DFT results

| crystal | symmetry | case | theory | remark | result |
|---|---|---|---|---|---|
| a-Ga-Zn-O (cation ratio Ga:Zn = 5:1) | - | Ga atom (bonded to 5 O; 3.40 Å from the defect) at an O vacancy holding one H (charge +1; as H on metal; the missing O was bonded to 2 Ga and 1 Zn; nearest metals Ga at 1.9 Å, Ga at 2.0 Å, Ga at 3.2 Å, Ga at 3.3 Å and Zn at 3.5 Å) | r²SCAN | such values missed their lab check; a learned potential made the glass | quadrupole interaction constant C_Q of the ⁷¹Ga nucleus 12.5 MHz; quadrupolar asymmetry parameter ηQ 0.61 |
| an O vacancy in amorphous Ga-Zn oxide (Ga:Zn = 1:1) | - | 162-atom sample no. 2 | r²SCAN | a learned potential made the glass; not checked against measurements; the RPA puts such levels lower in energy | E_CBM − ε(+2/0), each charge state in its own ground-state site -0.36 eV |
| MoP | P-6m2 | slip by 1/3[2-1-10] on (01-10) | PBEsol on r2SCAN geometries | not checked against measurements | γus (normal relaxation only) 1801 mJ/m² |
| bcc-W(110)/Ta₂N/bcc-W(110) with a roughly 10 Å melt-quenched Ta₂N layer | - | 3-sample average of small cells, stacking order bottom to top, parallel close-packed rows | r²SCAN | this method missed its lab check; a learned potential made the glass; the film is partly ordered; it has moments that may be an artifact | rigid work of separation at the weakest rigid cut 5.17 J/m^2; work of separation after relaxation at the weakest rigid cleavage plane 3.84 J/m^2 |
| gaseous Zn(acac)⁻ | - | singlet, anion of: (acetylacetonato)zinc | ωB97X-D3(BJ) | - | zinc–oxygen distance (centre to ligand) 2.405 Å; oxygen–zinc–oxygen angle 75 deg |
| gas-phase dissociative electron attachment e⁻ + ZrCpF3 → ZrCpF2⁻ + F | - | - | B2GP-PLYP-D3(BJ)//ωB97X-D3(BJ) | not checked against measurements | thermochemical threshold at 0 K 5.96 eV |
| hydroxylated (1̄11) surface of monoclinic ZrO₂, with 4.5 bridging OH groups per nm² | - | MoCl5 adsorbed on a full inhibitor layer of butanethiol (bound by BuSH + OH* → C4H9S* + H2O; 3.0 per nm²), 1.33 nm² supercell | transition-state theory on HSE06-D3(BJ)//r2SCAN+rVV10 | not checked against measurements; with estimated vibrations | Arrhenius activation energy of molecular desorption at 400 °C 2.53 eV; log10(k_des/s⁻¹) for molecular desorption at 250 °C -6.7; log10(k_des/s⁻¹) for molecular desorption at 400 °C -1.2; log10(k_des/s⁻¹) for molecular desorption at 550 °C 2.2 |
| reaction SnH₂(OH₂)(g) + e⁻ → SnH(OH₂)⁺(g) + H(g) + 2e⁻ | - | - | PBE0-D3(BJ)//ωB97X-D3(BJ) | not checked against measurements | thermochemical threshold at 0 K 8.91 eV |